Computed values

According to PBEsol on HSE06 geometries, a nitrogen-on-gallium antisite (NGa) in wurtzite gallium nitride (space group P6_3mc, No. 186) (charge -2, spin 1, about C1 symmetry, nucleus: Ga with 4 N at 1.91 to 1.95 Å, 4.51 Å from the atom with the most spin) (remark: the state is in doubt; the ground state is unsure; the isotropic part lacks core polarization) has an isotropic ⁶⁹Ga hyperfine coupling a of 10.9 MHz and an axial ⁶⁹Ga hyperfine coupling b (A∥ = a + 2b) of 0.85 MHz.